DFT results

| Compound | Case | Functional | Elastic constant C33 without internal-strain relaxation [GPa] |
|---|---|---|---|
| cation-codoped polar orthorhombic HfO$_2$ containing La (6.25% of cation sites) and V (6.25% of cation sites) | zero stress, single Hf$_{28}$La$_2$V$_2$O$_{64}$ SQS, single domain, axis 1 ∥ long axis, axis 3 ∥ P (fluorite reference) | r²SCAN+rVV10 | 445 |